Calculated properties

Calculations on Si-site Sn in ε-FeSi-type NiSi (25% Sn doping) with r2SCAN yield a near-Fermi-level density of states (DOS, window half-width ≈ 0.4 eV) of 0.396 states/eV per atom. Calculations on Pd-site Bi (site 2 of 2) in orthorhombic Ba2CaPd3O6 (Fmmm, No. 69) (1 of 6 replaced) with DD-r²SCANH yield a computed electronic gap between occupied and empty levels of 1.353 eV, a net spin magnetization integrated over the cell of 1 μ_B and a maximum local spin moment of 0.278 μ_B. Calculations on a neutral Se vacancy in tetragonal CuIn5S4Se4 (P-42m, No. 111) (vs. pure elements, 28 atoms/cell) with PBEsol yield an E_form of 1.6 eV. Calculations on La9Ga4 (I4/m) with HSE06 (remark: doubtful: it includes the strain energy of another functional's geometry) yield an E_f of -0.5 eV atom⁻¹. Calculations on the (001) surface plane of tetragonal CaMg4Pd2 (P4_2/mnm, No. 136) (11.0 Å thick layer) with r2SCAN yield a mean nearest-neighbour distance of 2.717 Å, a z_max − z_min of the slab's atomic positions of 8.848 Å and a shortest interatomic distance of 2.607 Å. With PET-OMat-S (machine-learned potential), we obtain for neutral antisite Si on the Co sublattice (site 2 of 2) in orthorhombic RuCo3Si8 (Fmmm, No. 69) (vs. pure elements, 24 atoms/cell) an E_form of 1.8 eV. Calculations on S-site P (site 3 of 3) in wurtzstannite Cu2HgGeS4 (1 of 16 replaced) with PBEsol yield a computed electronic gap between occupied and empty levels of 0.000 eV. Calculations on a neutral Ir vacancy (next to 1 Ir, 3 Mg and 8 Zn) in monoclinic Mg2Ir3Zn6 (C2/m, No. 12) (33 atoms per supercell) with HSE06 yield a near-Fermi-level density of states (DOS, window half-width ≈ 0.4 eV) of 0.285 states/eV per atom. With DD-PBE0, we obtain for a neutral K vacancy (site 2 of 2) in orthorhombic K4Ag2SbBi (Amm2, No. 38) (32 atoms per supercell) a computed largest energy gap near the Fermi level of 1.114 eV and a maximum local spin moment of 0.079 μ_B. With r2SCAN, we obtain for a neutral Na vacancy in a sheet of Na2HfI6 (36 atoms per supercell) an electron work function of 6.7 eV. Calculations on K substituting for Sr in Sr2Pt3Ga4Sn (P-4m2) (1 in 8) with PBEsol yield a near-Fermi-level density of states (DOS, window half-width ≈ 0.4 eV) of 0.459 states/eV per atom. Calculations on orthorhombic Co5Ag3 (Cmmm, No. 65) with PBEsol yield a volumetric mass density of 10.05 g/cm3, a mean nearest-neighbour distance of 2.576 Å, a lattice parameter a of 7.463 Å, a cell parameter along the b axis of 7.536 Å, a unit-cell edge length c of 3.634 Å and an average distance d_avg from Co to the 12 nearest atoms of 2.618 Å.